Calculations on the (310) MgCd2O3 surface [Cmc21] (terminated by O over MgCd2O2, from the bulk band edges) with DFT-r2SCAN yield an electron affinity of 4.7 eV.